Computed values

Compound & System & Theory & Remark & Result \\
\hline
CHOH(ads) → HCO(ads) + H(ads) on the Co(0001) surface & - & rev-vdW-DF2 & not checked against measurements & reaction energy with each species adsorbed separately -0.52 eV \\
the reaction Mo(C2H5)F2* → MoF2* + C2H5* on Mo(110) & - & RPBE//rev-vdW-DF2 & this method puts whole depositions too far uphill & reaction energy with each species adsorbed separately -0.42 eV \\
reaction RuH₂(PF₃)₄* + H* → RuH(PF₃)₄* + H₂* on Ru/Si-terminated CsCl-type RuSi(110) & - & r²SCAN+rVV10//rev-vdW-DF2 & this method puts whole depositions too far uphill & reaction energy with each species adsorbed separately -0.10 eV \\
hydroxylated ZrO₂(1̄11) in the monoclinic phase, with 4.5 bridging OH/nm² & reaction Ru(tmm)(CO)3 → Ru(tmm)(CO)2* + CO (Ru(tmm)(CO)3 = tricarbonyl(trimethylenemethane)ruthenium), 1.33 nm² surface unit cell & HSE06-D3(BJ)//r²SCAN+rVV10 & not checked against measurements & reaction energy to the adsorbed products, relative to the separated reactants 0.25 eV; reaction energy from the separated reactants to the separated products 0.31 eV; desorption energy of the gaseous by-product 0.06 eV \\